{"formula": "KTb2CuS4", "sg": "Cmcm", "xc": "r²SCAN", "remark": "4f moments left out", "magnetic moment [μB/atom]": 0.00}
{"formula": "monoclinic InAu2Ag2", "sg": "C2/c", "case": "(11-3)-oriented surface", "xc": "r²SCAN", "surface energy [J/m2]": 0.87}
{"formula": "orthorhombic In2AgI3", "sg": "Pnma", "xc": "r²SCAN", "volume [Å³/atom]": 38.1}
{"formula": "orthorhombic CuCsO", "sg": "Cmcm", "case": "gap: HSE06, wavelength: 589, thickness: 500", "xc": "r²SCAN with independent particles and HSE06's gap", "spread of the onset of absorption between polarisations [eV]": 1.04, "absorption coefficient at 589 nm [per μm]": 0.00, "limiting solar efficiency of a film 500 nm thick [%]": 12.6, "electronic permittivity by independent particles": 3.51}
{"formula": "orthorhombic Ga3Zr2", "sg": "Fdd2", "xc": "PBEsol", "shear modulus [GPa]": 76, "Young's modulus [GPa]": 188}
{"formula": "monoclinic SnNi4Ge3", "sg": "P21/m", "xc": "RPBE", "adsorption energy of H by RPBE [eV]": 0.01, "adsorption energy of OH by RPBE [eV]": -0.23, "adsorption energy of H less that of OH by RPBE [eV]": 0.24}
{"formula": "rhombohedral In3Te2", "sg": "R-3m", "case": "B_{i} defect", "xc": "r²SCAN+rVV10", "binding energy of one added B atom [eV]": -2.49, "volume that one added B atom takes up [Å³]": 12.5, "change of the cell's net moment with one B atom added [μB]": 0.00}
{"formula": "Cu7Sn4ReSe4S8", "sg": "P1", "xc": "HSE06", "theoretical band gap [eV]": 0.00}
{"formula": "MgAl2SiN4", "sg": "I-42m", "xc": "HSE06", "theoretical least direct gap [eV]": 4.69}
{"formula": "NaCl-type BiSc", "case": "(100)-oriented surface", "xc": "r²SCAN+rVV10", "work function [eV]": 4.18}
{"formula": "tetragonal Al5ZnTi4", "sg": "P4/m", "xc": "r²SCAN", "density [g/cm³]": 4.13, "energy above competing phases [meV/atom]": 6, "cohesive energy [eV/atom]": 4.25, "states at Fermi level [per eV per atom]": 0.53}
{"formula": "rhombohedral WMn3O6", "sg": "R-3", "xc": "r²SCAN", "theoretical least direct gap [eV]": 1.43, "theoretical band gap with spin-orbit coupling [eV]": 1.35}
{"formula": "orthorhombic ZrRh2Si", "sg": "Cmcm", "xc": "r²SCAN", "volume [Å³/atom]": 15.3}
{"formula": "cubic TlMg31Ge16", "sg": "I-43m", "xc": "B3LYP", "density [g/cm³]": 3.29, "energy above competing phases [meV/atom]": 28}
{"formula": "tetragonal Cu2SeCl", "sg": "I-42d", "xc": "r²SCAN", "bulk modulus [GPa]": 58}
{"formula": "cubic Pd3NaS4", "sg": "Pm-3n", "xc": "r²SCAN", "shear modulus [GPa]": 15, "Young's modulus [GPa]": 43}